DFT results

DFT (r2SCAN) run on monoclinic HfO2 in #14, N on the O site (NO), 3-fold Hf-coordinated O site, mean distance 2.08 Å, total magnetic moment 1 μB for q = +4 and 0 μB for q = +3, metastable configuration for q = +4 (remark: it has rearranged away from the named sites; one charge is never the lowest (negative U); the host also self-traps holes; such energies were too low in their lab check) finished: E_abs for hole photoemission to the valence band from q = +4 (vertical) = 1.72 eV